With DFT-r2SCAN, we obtain for monoclinic Ca2ScTaO6 (No. 11) an electrons per atom (filled shells, Sc 3d) of 1.2, a band centre from the valence band top (filled shells, Sc 3d) of -2.25 eV, an electrons per atom (filled shells, Ta 5d) of 2.4, a band centre from the valence band top (filled shells, Ta 5d) of -3.75 eV, an electrons per atom (filled shells, O 2p) of 5.1 and a band centre from the valence band top (filled shells, O 2p) of -2.01 eV.